amorphous Ta56Ti37Nb7 oxide by r2SCAN+rVV10 (remark: a learned potential made the glass; this method failed its lab check; its conductivities tend to be low) -> thermal conductivity at 300 K from Allen-Feldman theory 0.777 W/mK, thermal diffusivity at 300 K 0.336 mm²/s
glassy Si-La-Zr-O-N (cation ratio Si:La:Zr = 52:29:19, N/(N+O) = 0.35) by r2SCAN+rVV10 (remark: a learned potential made the glass; this method failed its lab check; its conductivities tend to be low) -> thermal conductivity at 300 K from Allen-Feldman theory 0.725 W/mK, thermal diffusivity at 300 K 0.348 mm²/s
amorphous Al54Hf46 oxynitride with 44% N by r2SCAN+rVV10 (remark: a learned potential made the glass; this method failed its lab check; its conductivities tend to be low) -> thermal conductivity at 300 K from Allen-Feldman theory 0.838 W/mK, thermal diffusivity at 300 K 0.344 mm²/s
amorphous Si34Ti7Te59 oxide by r2SCAN+rVV10 (remark: a learned potential made the glass; this method failed its lab check; its conductivities tend to be low) -> thermal conductivity at 300 K from Allen-Feldman theory 0.565 W/mK, thermal diffusivity at 300 K 0.287 mm²/s
glassy Sn0.75Ga0.13Zn0.12Ox by r2SCAN+rVV10 (remark: a learned potential made the glass; this method failed its lab check; its conductivities tend to be low) -> thermal conductivity at 300 K from Allen-Feldman theory 0.816 W/mK, thermal diffusivity at 300 K 0.328 mm²/s
amorphous Si38Se62 by r2SCAN+rVV10 (remark: a learned potential made the glass; this method failed its lab check; its conductivities tend to be low) -> thermal conductivity at 300 K from Allen-Feldman theory 0.174 W/mK, thermal diffusivity at 300 K 0.148 mm²/s
amorphous Si53H26N11C10 at 2.254 g/cm³ by r2SCAN+rVV10 (remark: a learned potential made the glass; the alloy has partly unmixed; this method failed its lab check; its conductivities tend to be low) -> thermal conductivity at 300 K from Allen-Feldman theory 0.662 W/mK, thermal diffusivity at 300 K 0.360 mm²/s
glassy Sn0.47Ga0.45Zn0.08Ox by r2SCAN+rVV10 (remark: a learned potential made the glass; this method failed its lab check; its conductivities tend to be low) -> thermal conductivity at 300 K from Allen-Feldman theory 0.851 W/mK, thermal diffusivity at 300 K 0.333 mm²/s
amorphous Bi41La30W19Te10 oxide by r2SCAN+rVV10 (remark: a learned potential made the glass; this method failed its lab check; its conductivities tend to be low) -> thermal conductivity at 300 K from Allen-Feldman theory 0.451 W/mK, thermal diffusivity at 300 K 0.233 mm²/s
glassy Zr-Si-O-N (cation ratio Zr:Si = 67:33, N/(N+O) = 0.22) by r2SCAN+rVV10 (remark: a learned potential made the glass; this method failed its lab check; its conductivities tend to be low) -> thermal conductivity at 300 K from Allen-Feldman theory 0.901 W/mK, thermal diffusivity at 300 K 0.396 mm²/s
glassy Si-Y-O-N (cation ratio Si:Y = 71:29, N/(N+O) = 0.39) by r2SCAN+rVV10 (remark: a learned potential made the glass; this method failed its lab check; its conductivities tend to be low) -> thermal conductivity at 300 K from Allen-Feldman theory 0.829 W/mK, thermal diffusivity at 300 K 0.404 mm²/s
glassy Zn0.67Ge0.25Ga0.08Ox by r2SCAN+rVV10 (remark: a learned potential made the glass; this method failed its lab check; its conductivities tend to be low) -> thermal conductivity at 300 K from Allen-Feldman theory 0.703 W/mK, thermal diffusivity at 300 K 0.279 mm²/s
amorphous As50S50 by r2SCAN+rVV10 (remark: a learned potential made the glass; this method failed its lab check; its conductivities tend to be low) -> thermal conductivity at 300 K from Allen-Feldman theory 0.176 W/mK, thermal diffusivity at 300 K 0.122 mm²/s
glassy Si0.74Mg0.2P0.06Ox by r2SCAN+rVV10 (remark: a learned potential made the glass; the cells have voids; this method failed its lab check; its conductivities tend to be low) -> thermal conductivity at 300 K from Allen-Feldman theory 0.924 W/mK, thermal diffusivity at 300 K 0.514 mm²/s
glassy B–C (34 at.% B and 66 at.% C, 2.006 g/cc) by r2SCAN+rVV10 (remark: a learned potential made the glass; this method failed its lab check; its conductivities tend to be low) -> thermal conductivity at 300 K from Allen-Feldman theory 1.64 W/mK, thermal diffusivity at 300 K 0.882 mm²/s
amorphous Si62H38 at 1.868 g/cm³ by r2SCAN+rVV10 (remark: a learned potential made the glass; this method failed its lab check; its conductivities tend to be low) -> thermal conductivity at 300 K from Allen-Feldman theory 0.484 W/mK, thermal diffusivity at 300 K 0.292 mm²/s
glassy Hf-La-Si-Ba-O-N (cation ratio Hf:La:Si:Ba = 58:28:8:6, N/(N+O) = 0.14) by r2SCAN+rVV10 (remark: a learned potential made the glass; this method failed its lab check; its conductivities tend to be low) -> thermal conductivity at 300 K from Allen-Feldman theory 0.696 W/mK, thermal diffusivity at 300 K 0.312 mm²/s
glassy Nb0.48Hf0.26Y0.2Zr0.06Ox by r2SCAN+rVV10 (remark: a learned potential made the glass; this method failed its lab check; its conductivities tend to be low) -> thermal conductivity at 300 K from Allen-Feldman theory 0.815 W/mK, thermal diffusivity at 300 K 0.347 mm²/s
amorphous Zr58Hf42 oxide by r2SCAN+rVV10 (remark: a learned potential made the glass; this method failed its lab check; its conductivities tend to be low) -> thermal conductivity at 300 K from Allen-Feldman theory 0.939 W/mK, thermal diffusivity at 300 K 0.368 mm²/s
glassy Si0.56Al0.44Ox by r2SCAN+rVV10 (remark: a learned potential made the glass; this method failed its lab check; its conductivities tend to be low) -> thermal conductivity at 300 K from Allen-Feldman theory 0.985 W/mK, thermal diffusivity at 300 K 0.513 mm²/s
glassy antimony-selenium-sulfur (50 at.% Sb, 25 at.% Se and 25 at.% S) by r2SCAN+rVV10 (remark: a learned potential made the glass; this method failed its lab check; its conductivities tend to be low) -> thermal conductivity at 300 K from Allen-Feldman theory 0.166 W/mK, thermal diffusivity at 300 K 0.124 mm²/s
glassy Hf0.54Si0.24Al0.11Ti0.11Ox by r2SCAN+rVV10 (remark: a learned potential made the glass; this method failed its lab check; its conductivities tend to be low) -> thermal conductivity at 300 K from Allen-Feldman theory 0.718 W/mK, thermal diffusivity at 300 K 0.310 mm²/s
glassy Si0.289B0.355N0.355:H (24 at.% H, 2.616 g/cc) by r2SCAN+rVV10 (remark: a learned potential made the glass; the glass is under strong stress; this method failed its lab check; its conductivities tend to be low) -> thermal conductivity at 300 K from Allen-Feldman theory 1.06 W/mK, thermal diffusivity at 300 K 0.479 mm²/s
glassy Si0.224C0.645N0.132:H (24 at.% H, 1.893 g/cc) by r2SCAN+rVV10 (remark: a learned potential made the glass; this method failed its lab check; its conductivities tend to be low) -> thermal conductivity at 300 K from Allen-Feldman theory 0.825 W/mK, thermal diffusivity at 300 K 0.501 mm²/s